Computed values

Nb3CN2 (Immm), neutral Nb vacancy (site 1 of 2), 30-atom cell by r2SCAN => density of states within about 0.4 eV of the Fermi level 0.353 states/eV per atom
Ag2CuAl2 (Imm2), (010) surface, 7.5 Å film by LDA => work function 4.45 eV
Fe6Al2B (P-62m), Fe_{Al}[0], 27 atoms/cell by r2SCAN => density of states within about 0.4 eV of the Fermi level 0.500 states/eV per atom, spin polarisation near the Fermi level -46.25 %, net spin moment of the cell 47.08 μB, largest spin moment on one atom 3.024 μB
Nb2RuAl3 (P6_3/mmc) by r2SCAN+SOC => density of states within about 0.4 eV of the Fermi level 0.621 states/eV per atom
HfTa3C2As2 (P3m1) by r2SCAN => volume 14.5 Å³ per atom
FrCdP (P4/nmm), (100)-oriented surface, 15.7 Å thick film by HSE06 => surface energy 0.36 J/m²
NaRhS2 (P-3m1), (10-10)-oriented surface, 9.3 Å thick film by BEEF-vdW => electron affinity 4.96 eV
LaY3Ag2 (P4/mmm) by PBEsol => lattice constant a 3.582 Å, lattice constant c 12.28 Å, density 6.548 g/cm³, mean distance to the nearest neighbour 3.173 Å, mean distance from Ag to its 8 nearest neighbours 3.099 Å
ScZr5N6 (C2/m), (010) surface, 9.6 Å film by r2SCAN+D3(BJ) => work function 2.51 eV
Zr7C2N5 (C2/m), V_{Zr}[0] (site 3 of 4), 42 atoms/cell by r2SCAN => density of states within about 0.4 eV of the Fermi level 0.225 states/eV per atom
Cu2TeS (P2_1) by SOGGA => density of states within about 0.4 eV of the Fermi level 0.261 states/eV per atom
CaWO4 (P2/c), V_{O}[0] (4-fold site), 24 atoms/cell by HSE06 => mean outward shift of the defect site's first shell of neighbours -0.032 Å, largest shift of a host atom 0.210 Å
Ta4CrMo5C4N6 (P3m1), dopants close together by OFR2 (remark: doubtful: it includes the strain energy of another functional's geometry) => interaction energy of the pair (negative for attraction) -0.234 eV
ZrPt2S6 (C2/m), sheet, 2 layers by r2SCAN+D3(BJ)+SOC (remark: doubtful: the cells may differ in a second way, such as a distortion that only some of them made, so their differences needn't come from the stated change) => ionization potential 6.21 eV
Rh7Sn (Fm-3m), Ge_{Sn}, 1/4 substitution by SevenNet-l3i5 (machine-learned potential) => substitution energy -0.23 eV
Co3PdNi2 (P4/mmm), (101)-oriented surface, 4.9 Å thick film by PBEsol => net moment 1.23 μB per atom